Simulation summary

Within r²SCAN+rVV10, Bi2B2O3Te3 (P-1) is found to have a magnetic moment per atom of 0.0 μB/atom.
Within r²SCAN+rVV10, LiCaCo(OH)6 (P1, no. 1) is found to have a magnetic moment per atom of 0.0 μB/atom.
Mn3Al intermetallic (Pm-3n, no. 223) was studied in PBE, where its magnetic moment per atom equals 0.0 μB/atom.
Within LDA, V2Pt3 intermetallic (I4/mmm, no. 139) is found to have a magnetic moment per atom of 0.0 μB/atom.
La3HfGe2As3 (P63/mcm, no. 193) was studied in r2SCAN, where its magnetic moment per atom equals 0.0 μB/atom.
Ni2ZnAl intermetallic (Fm-3m, no. 225) was studied in PBE, where its magnetic moment per atom equals 0.0 μB/atom.
lead aluminum oxide (PbAl2O4) (P1, no. 1) was studied in PBE, where its magnetic moment per atom equals 0.0 μB/atom.
Within r2SCAN, cesium osmium oxide (CsOsO4) (I41/a, no. 88) is found to have a magnetic moment per atom of 0.0 μB/atom.
uranium iridium germanide (U3Ir4Ge4) (Cm, no. 8) was studied in r2SCAN, where its magnetic moment per atom equals 0.0 μB/atom.
Within r2SCAN, cesium rubidium aluminum fluoride (Cs2Rb2Al5F19) (P4/mmm, no. 123) is found to have a magnetic moment per atom of 0.0 μB/atom.
Gd4C2OF2 (P-3m1) was studied in r²SCAN+rVV10, where its magnetic moment per atom equals 3.1 μB/atom.
Ca3CoNi8 intermetallic (R-3m, no. 166) was studied in r2SCAN, where its magnetic moment per atom equals 0.4 μB/atom.
sodium strontium phosphide (Na4SrP2) (R-3m, no. 166) was studied in LAK, where its magnetic moment per atom equals 0.0 μB/atom.
Within r2SCAN, LiReSn4 (I4/mcm) is found to have a magnetic moment per atom of 0.0 μB/atom.
Sc2Rh3Sn3 intermetallic (P63/mcm, no. 193) was studied in PBE, where its magnetic moment per atom equals 0.0 μB/atom.
CrTi2O6 (P42/mnm) was studied in PBE, where its magnetic moment per atom equals 0.2 μB/atom.
copper iron selenide (CuFeSe2) (R3m, no. 160) was studied in r²SCAN+rVV10, where its magnetic moment per atom equals 0.0 μB/atom.
Within r2SCAN, manganese iron aluminum sulfide (Mn3Fe8AlS16) (P-4m2, no. 115) is found to have a magnetic moment per atom of 0.9 μB/atom.
Within PBE, lutetium yttrium iridium sulfide (Lu5Y2Ir2S2) (Imm2, no. 44) is found to have a magnetic moment per atom of 0.0 μB/atom.
Sc2Mn3Al intermetallic (P63/mmc, no. 194) was studied in r2SCAN, where its magnetic moment per atom equals 0.0 μB/atom.
Within r²SCAN+rVV10, cobalt chloride (CoCl2) (Cmce, no. 64) is found to have a magnetic moment per atom of 0.0 μB/atom.
AgBeAsO4 (R-3m, no. 166) was studied in r²SCAN+rVV10, where its magnetic moment per atom equals 0.0 μB/atom.
K2CoI4 (P-421c) was studied in r2SCAN, where its magnetic moment per atom equals 0.4 μB/atom.
tantalum vanadium aluminum silicide (TaV2Al3Si3) (C2, no. 5) was studied in PBE, where its magnetic moment per atom equals 0.0 μB/atom.